silver indium tungsten oxide AgInW$_{2}$O$_{8}$ (P2/c), $\mathrm{V_{In}}$ center; r2SCAN with HSE06 band edges; PL band width W(300 K) for electron capture by the -2 state: 0.50 eV